Crystal & Space group & Theory & Remark & Result \\
\hline
monoclinic Cs2PbZn2Se3S & No. 8 & GGA-PBEsol & - & lowest optical phonon at the zone centre (negative if imaginary) 38.71 cm⁻¹; mean electronic relative permittivity 6.459; long-wavelength refractive index (mean over directions) 2.541 \\
rhombohedral Sc4GaN5 & No. 166 & GGA-PBEsol & doubtful: the gap is so narrow that the bands may be inverted & mean electron effective mass 0.29 m_e \\
monoclinic HfNb2C2 & No. 12 & r2SCAN+SOC & - & calculated band gap 0.0 eV \\
tetragonal MgMoIr2 & No. 123 & GGA-PBEsol & - & formation energy -0.3 eV/atom \\
monoclinic CaCdV2O7 & No. 5 & PET-OMAD-S (machine-learned potential) & - & bulk modulus 82 GPa \\
orthorhombic MgZn3STe3 & No. 25 & r²SCAN & - & mean electronic relative permittivity 6.604; long-wavelength refractive index (mean over directions) 2.570 \\
cubic TiRuRhGe & No. 216 & MACE-MPA-0 (machine-learned potential) & doubtful: the cell is unstable against strain in DFT & shear modulus (Hill average) 49.42 GPa; Young's modulus (Hill average) 138.4 GPa; elastic constant C11 254.1 GPa; elastic constant C12 217.8 GPa; elastic constant C44 93.95 GPa; Poisson's ratio (Hill average) 0.400 \\
rhombohedral Na2Li2CaP2 & No. 166 & M05-2X & - & calculated band gap 3.9 eV \\